Calculated properties

compound & space group & method & remark & E$_{mix}$ (ref. GaSb and GaN, both F$\bar{4}$3m) [meV/atom] \\
\hline
Ga$_2$SbN & #115 & rSCAN & doubtful: it includes the strain energy of another functional's geometry & 567.0 \\
Ga$_4$SbN$_3$ & #215 & DFT (PBE) & - & 472.4 \\